Computed values

At the r2SCAN+rVV10 with HSE06 band edges level, monolayer PtSe2 on graphite (remark: this method failed a lab check: a barrier's change between two contacts, against spectra) shows an electron barrier of 0.511 eV and a hole barrier of 1.23 eV.
At the r2SCAN+rVV10 with HSE06 band edges level, 1L-PtSe2/NbN(100) (remark: this method failed a lab check: a barrier's change between two contacts, against spectra) shows an electron barrier of 0.629 eV and a hole barrier of 1.11 eV.
According to r2SCAN+rVV10 with HSE06 band edges, a Pd13Te3(110) contact on KCl(100), coincidence cell 2 (remark: this method failed a lab check: a barrier's change between two metals on one substrate) has an electron barrier of 2.79 eV and a hole barrier of 3.80 eV.
At the r2SCAN+rVV10 with HSE06 band edges level, a Co2Al9(101) contact on tetragonal ZrO2(101) (remark: this method failed a lab check: a barrier's change between two metals on one substrate) shows an electron barrier of 1.60 eV and a hole barrier of 4.09 eV.
According to r2SCAN+rVV10 with HSE06 band edges, monolayer GeS on ZrSiSe (remark: this method failed a lab check: a barrier's change between two contacts, against spectra) has an electron barrier of 1.57 eV and a hole barrier of 0.826 eV.
At the r2SCAN with HSE06 band edges level, Ho/InAs(001) (remark: this method failed a lab check: a barrier's change between two contacts on one III–V crystal; this method failed a lab check: a barrier's change between two nitrides or other such compounds on Si or Ge; 4f levels left out) shows an electron barrier of -0.416 eV and a hole barrier of 0.665 eV.
At the r2SCAN+rVV10 with HSE06 band edges level, an In(110) contact on B6O(01-12) (remark: this method failed a lab check: a barrier's change between two metals on one substrate) shows an electron barrier of 1.25 eV and a hole barrier of 1.55 eV.
At the r2SCAN+rVV10 with HSE06 band edges level, a Nb2AlC(0001) contact on AlN(11-20), coincidence cell 3 (remark: this method failed a lab check: a barrier's change between two metals on one substrate) shows an electron barrier of 2.31 eV and a hole barrier of 3.33 eV.